DFT results

monoclinic La₃Si₄Sn₂ [C2/m, #12]
functional: GGA-PBEsol
density of states within about 0.2 eV of the Fermi energy: 0.564 states/eV per atom

rhombohedral titanium indium fluoride (TiInF₆) [R-3, #148]
functional: mBEEF
density of states within about 0.2 eV of the Fermi energy: 0.611 states/eV per atom
spin polarisation in the vicinity of the Fermi level: 100 %
largest on-site spin moment: 0.932 μB

P2Br3I3 [P-6], at 3 GPa
functional: DFT-LDA
density of states within about 0.2 eV of the Fermi energy: 0.619 states/eV per atom

monoclinic Ti₃Cu₂Al₄ intermetallic [C2/m, #12]
functional: vdW-DF-cx
density of states within about 0.2 eV of the Fermi energy: 0.617 states/eV per atom

orthorhombic OsRhPtNi intermetallic [Pmmm, #47]
functional: r²SCAN
density of states within about 0.2 eV of the Fermi energy: 1.373 states/eV per atom
avg. Fermi velocity vF: 3.258 10⁵ m/s

tetragonal hafnium tungsten nitride (HfW₃N₂) [P4mm, #99]
functional: r2SCAN+SOC
density of states within about 0.2 eV of the Fermi energy: 0.297 states/eV per atom

tetragonal TiAuTl₂ intermetallic [P4/mmm, #123]
functional: HSE
density of states within about 0.2 eV of the Fermi energy: 0.399 states/eV per atom
avg. Fermi velocity vF: 6.222 10⁵ m/s

Ag8Pb [I4/mmm]
functional: WC
remark: doubtful
density of states within about 0.2 eV of the Fermi energy: 0.233 states/eV per atom

rhombohedral calcium magnesium rhodium oxide (Ca₂MgRhO₆) [R-3, #148], -3.6% biaxial strain in the (0001) plane, other dimensions held
functional: OFR2
remark: not the ground state
density of states within about 0.2 eV of the Fermi energy: 0.681 states/eV per atom
largest on-site spin moment: 0.000 μB

tetragonal ordered Sr₀.₂Ca₀.₈Ag [P4/mmm, #123], -0.5% biaxial strain in the (001) plane
functional: GGA-PBEsol
density of states within about 0.2 eV of the Fermi energy: 0.692 states/eV per atom
E_strained − E_unstrained: 0.336 meV atom⁻¹
direction-averaged in-plane stress σip (positive for tension): -0.388 GPa

L12 Ni3Sn [Pm-3m], -2.4% uniaxial strain along [001]
functional: GGA-PBEsol
remark: doubtful: the average over energy may be far from the value at the Fermi level itself, and can even change the other way
density of states within about 0.2 eV of the Fermi energy: 0.667 states/eV per atom

monoclinic ordered ZnS₀.₂₅Se₀.₂₅Te₀.₅ [C2/m, #12]
functional: GGA-PBEsol
density of states within about 0.2 eV of the Fermi energy: 0.271 states/eV per atom